Calculated properties

[HSE06] monoclinic HfO2 (space group P21/c, #14), scandium–hydrogen complex (Sc_Hf–H_i), charge +1, spin 1/2, about C1 symmetry, nucleus: Sc with 7 O at 2.10 to 2.27 Å and 1 H at 2.27 Å, part of the defect, 2.27 Å from the atom with the most spin (remark: transition-metal guests' couplings missed their lab check): weakest principal component of the scandium-45 hyperfine interaction = -9.52 MHz, eigenvalue of the hyperfine matrix A(⁴⁵Sc) with the middle absolute value = -9.97 MHz, largest-magnitude principal value of the ⁴⁵Sc hyperfine tensor = -10.7 MHz, core-polarisation contribution to A_iso(⁴⁵Sc) = 1.41 MHz